DFT results

r2SCAN+D4 run on AsO2 (Pnma), sheet, 1 layer (remark: doubtful: it includes the strain energy of another functional's geometry) finished: heat of formation = -1.12 eV per atom
r2SCAN+rVV10 run on LiTaIrAl (F-43m), neutral Ta-on-Li antisite, 32-atom cell (remark: doubtful: the moment doesn't fit the electron count, so bands are partly filled on this k-mesh) finished: M_tot per cell = 2.173 Bohr magnetons, largest atomic spin magnetic moment = 0.791 Bohr magnetons
HISS run on Hf2WTiO8(100) surface (Cmm2, #35), 10.0 Å thick film (remark: doubtful) finished: computed electronic band gap = 1.99 eV
mBEEF run on SrLaAgSe3(100) surface (P21/m, #11), 15.3 Å thick film finished: computed electronic band gap = 1.76 eV
HSE06 hybrid DFT run on Ta2W2SSe7 (Pm, #6), neutral interstitial Cu atom, 24-atom cell, μ_i = μ_i(pure element) (remark: doubtful: it includes the strain energy of another functional's geometry) finished: formation energy E_f = -0.31 eV
OFR2 run on α″-Fe8N finished: density of electronic states g(E) within roughly 0.4 eV on either side of the Fermi level = 0.634 states/eV per atom, spin polarization near the Fermi level = -8.17 %, largest atomic spin magnetic moment = 2.808 Bohr magnetons [measured: ordered moment 2.8 μB (α'', powder, for Fe, 298 K, average over Fe sites, approximate, neutron diffraction)]
r2SCAN meta-GGA run on Ru2Al3 (I4/mmm, #139), substitutional Ge on the Ru site, 1 out of 10 finished: unit-cell edge length a = 3.102 Å, lattice parameter c = 14.27 Å, average distance from the impurity site to the 14 nearest atoms = 2.843 Å, ΔV/V (per-atom volumes) = 1.552 %
HISS run on MoGaO3 (C2/c, #15) (remark: not the ground state; doubtful) finished: hole conductivity effective mass (directional harmonic mean) = 5.201 m_0
DFT (PBEsol) run on Ti5Al (Cmmm, #65) finished: heat of formation = -0.16 eV per atom
r2SCAN meta-GGA run on FeZrF6 (Fm-3m), neutral F vacancy, 32-atom cell finished: M_tot per cell = 15 Bohr magnetons, largest atomic spin magnetic moment = 3.586 Bohr magnetons
HSE06 hybrid DFT run on MgBe2P2 (P-3m1), (11-20) surface, 5.4 Å film finished: computed minimum direct energy gap = 1.596 eV
DFT (PBEsol) run on Fe2IrAl3(110) surface (P4/mmm, #123), 8.2 Å thick film finished: work function = 4.82 eV
DFT (PBEsol) run on Au2In2BiSb (P-4m2, #115) finished: density of electronic states g(E) within roughly 0.4 eV on either side of the Fermi level = 0.358 states/eV per atom
r2SCAN+SOC run on In2GaAs3 (Pm), neutral In-on-Ga antisite (site 1 of 2), 24-atom cell, from the pure elements (remark: doubtful: it includes the strain energy of another functional's geometry) finished: formation energy E_f = 0.10 eV
HSE06 hybrid DFT run on Ti3Ta3Ge4 (C2, #5), neutral vacant Ti site (site 1 of 2), cell size N_atoms = 30 finished: density of electronic states g(E) within roughly 0.4 eV on either side of the Fermi level = 0.359 states/eV per atom
r2SCAN+D3(BJ) run on Ti4SiC2S (P-6m2, #187), substitutional P on the C site, 1 out of 8 finished: energy of substitution = 1.06 eV
LDA+U run on Na4NpO5 (I4/m, #87), neutral vacant O site (5-fold site), cell size N_atoms = 30 finished: M_tot per cell = 5 Bohr magnetons, largest atomic spin magnetic moment = 1.676 Bohr magnetons
HSE06 hybrid DFT run on MgSc6SnN8 (P-42m, #111), neutral vacant N site (next to 3 Sc and 1 Sn), 32-atom cell, μ_i = μ_i(pure element) finished: formation energy E_f = 2.89 eV
DFT (PBEsol) run on TlHgInBrCl5 (P1, #1) finished: hole conductivity effective mass (directional harmonic mean) = 0.869 m_0, shear modulus (VRH average) = 5.29 GPa, E_Hill = 14.45 GPa, highest zone-center phonon frequency of the computed cell = 255.5 cm⁻¹, formation energy referenced to the P312 phases of TlHgInCl6 and TlHgInBr6 = -0.748 meV/atom, Poisson's ratio (Voigt–Reuss–Hill average) = 0.367
r2SCAN meta-GGA run on MgCu6Al (P-6m2, #187), substitutional Hg on the Al site, 1 out of 6 finished: energy of substitution = 1.34 eV
DFT (PBEsol) run on Rb2GeBr2I2 (I4/mmm, #139) (remark: without LO-TO splitting) finished: maximum zone-center phonon frequency (no LO-TO splitting) = 102 cm⁻¹
DFT (PBEsol) run on YCu2Ga2 (I4/mmm), neutral Y vacancy, 25-atom cell finished: density of electronic states g(E) within roughly 0.4 eV on either side of the Fermi level = 0.491 states/eV per atom
optB88-vdW run on TaNbAu2 (Cmm2), (010) surface, 6.3 Å film finished: computed electronic band gap = 0.00 eV
AM05 run on In4PAsSb2 (I-42m, #121), substitutional Sn on the In site, 1 out of 16 (remark: doubtful) finished: M_tot per cell = 0.213 Bohr magnetons, largest atomic spin magnetic moment = 0.029 Bohr magnetons
TASK run on PtSSe, 2D sheet finished: IP = 6.17 eV
HSE06 hybrid DFT run on Sc2IrCoGa4 (Amm2, #38) finished: density of electronic states g(E) within roughly 0.2 eV on either side of the Fermi level = 0.499 states/eV per atom
HSE06 hybrid DFT run on Ta5Sb4 (I4/m, #87) finished: density of electronic states g(E) within roughly 0.4 eV on either side of the Fermi level = 0.315 states/eV per atom
PET-OMAD-S (machine-learned potential) run on WMo5N3 (P3m1, #156), neutral antisite Mo on the W sublattice, 36-atom cell, μ_i = μ_i(pure element) finished: formation energy E_f = -0.28 eV
DFT (PBEsol) run on Pd7BiTe2 (I4/mmm, #139) finished: bulk modulus B_0 = 132 GPa
HSE06 hybrid DFT run on Ca2ScBiO6 (P21/c), (010) surface, 11.5 Å film finished: electron affinity = 4.15 eV
DFT (PBEsol) run on Cs2NaNbOF5 (I4mm, #107), neutral vacant Cs site, 30-atom cell, μ_i = μ_i(pure element) finished: formation energy E_f = 0.98 eV
DFT (PBEsol) run on FeGe5N6O3 (P1, #1), pair arrangement: intermediate finished: M_tot per cell = 8 Bohr magnetons, largest atomic spin magnetic moment = 2.803 Bohr magnetons, pair binding energy (negative = bound) = -0.026 eV